Calculated properties

ordered Zn0.5Cd0.5Se (Cm) by PBE -> mixing enthalpy with respect to P63mc CdSe and P63mc ZnSe 16.60 meV/atom